First-principles data

Formula, Case, Method, Remark, log10 of the forward rate coefficient in s⁻¹ at 200 °C, log10 of the forward rate coefficient in s⁻¹ at 300 °C, log10 of the forward rate coefficient in s⁻¹ at 400 °C
reaction Ru(acac)2(CO)2* → Ru(CH3C(O)CHC(CH2)O)(acac)(CO)2* + H* on Ru(0001) precovered with 1.3 acac per nm², "1.59 nm² cell, acac: acetylacetonate", harmonic transition-state theory on RPBE//rev-vdW-DF2, "the barrier may be too high, as the path starts above the reactants' lowest state; may be too fast, as any rise to the separated fragments isn't counted; the reactant is unbound in this method, so this means little", 12.2, 12.4, 12.6